DFT results

crystal  space group  theory  result
Er4WN4  P4/nmm, tetragonal  r2SCAN  ρ 11.79 g/cc; ΔE vs. competing phases 54 meV per atom; density of states at the Fermi energy 0.11 per eV per atom
KBa2Mg2Mn3As5  P4/nmm, tetragonal  r2SCAN+rVV10  volume per atom 24.1 Å³/atom